Simulation summary

vdW-DF2 gives a (110)-oriented Co1 In1 Sc2 surface in P4/mmm (8.9 Å thick) (remark: doubtful: it includes the strain energy of another functional's geometry) a surface energy of 1.04 J/m2. r²SCAN+SOC predicts that a (001)-oriented Ir8 W1 surface in I4/mmm (5.8 Å thick) (remark: doubtful: it includes the strain energy of another functional's geometry) has a surface energy of 3.39 J/m2. HSE06 gives a (110)-oriented Al5 Rh1 Ru4 surface in P4/m (9.4 Å thick) (remark: doubtful: it includes the strain energy of another functional's geometry) a surface energy of 2.85 J/m2. PBEsol gives the (100) surface of Cd2ZnS2Te in Imm2 (6.2 Å film) (remark: doubtful: the cells may differ in a second way, such as a distortion that only some of them made, so their differences needn't come from the stated change) a surface energy of 0.36 J/m2. r2SCAN predicts that a (100)-oriented Br2 Cl2 Cs2 Pb1 surface in I4/mmm (5.6 Å thick) has a surface energy of 0.12 J/m2. HSE06 predicts that a (010)-oriented Hg1 S2 Zn1 surface in Pna2₁ (11.9 Å thick) has a surface energy of 0.28 J/m2. PBEsol gives the (100) surface of TaW2Mo8 in C2/m (11.2 Å film) a surface energy of 3.83 J/m2. r2SCAN predicts that a (110)-oriented Cu1 Fe1 O1 surface in P4/nmm (8.0 Å thick) (remark: not the ground state; doubtful: it includes the strain energy of another functional's geometry) has a surface energy of 0.54 J/m2.